First-principles data

Formula & Symmetry & System & Functional & Remark & Result \\
\hline
HfVGe & P4/nmm & (100) surface, 11.0 Å film & DFT (r2SCAN) & - & electronic density of states near the Fermi level (within about 0.2 eV) 0.665 states/eV per atom \\
CaCu2As2 & P-3m1 & (11-20) surface, 6.0 Å film & DFT (PBEsol) & - & electronic density of states near the Fermi level (within about 0.2 eV) 0.761 states/eV per atom \\
Ir2Pt & I4/mmm & (100) surface, 6.8 Å film & optB88-vdW & - & electronic density of states near the Fermi level (within about 0.2 eV) 1.562 states/eV per atom \\
AlRu3Sc2 (100) & Cmmm & 6.5 Å film & rev-vdW-DF2 & doubtful & electronic density of states near the Fermi level (within about 0.2 eV) 1.069 states/eV per atom \\
Ir5MgMo4 (110) & P4/mmm & 7.8 Å film & DFT (PBEsol) & doubtful & electronic density of states near the Fermi level (within about 0.2 eV) 0.906 states/eV per atom \\
Mo2Ta5 & - & (0001)-oriented slab, about 13 Å thick ({111} on the underlying cubic axes), with V for the outermost Ta & hybrid DFT (HSE06) & - & electronic density of states near the Fermi level (within about 0.2 eV) 0.677 states/eV per atom; spin polarization near EF 17.79 %; largest single-site spin moment (m_max) 2.355 μ_B \\
ScRhPtIn & I-4m2 & (100) surface, 6.4 Å film & optB88-vdW & - & electronic density of states near the Fermi level (within about 0.2 eV) 0.563 states/eV per atom \\
CuAu5Sn4 & I4 & (110) surface, 11.8 Å film & BLYP & - & electronic density of states near the Fermi level (within about 0.2 eV) 0.336 states/eV per atom \\
GaHfV & - & (100)-oriented slab, about 9 Å thick (on the ordered crystal's own axes), with In for the outermost Ga & HSE12s & - & electronic density of states near the Fermi level (within about 0.2 eV) 0.686 states/eV per atom \\
As2C2HfTa3 (11-20) & P3m1 & 6.6 Å film & HISS & - & electronic density of states near the Fermi level (within about 0.2 eV) 0.315 states/eV per atom \\
AsGa2InN2 (010) & Imm2 & 3.6 Å film & DFT (r2SCAN) & - & electronic density of states near the Fermi level (within about 0.2 eV) 0.167 states/eV per atom \\
GaPt8 & I4/mmm & - & HISS & - & electronic density of states near the Fermi level (within about 0.2 eV) 0.705 states/eV per atom \\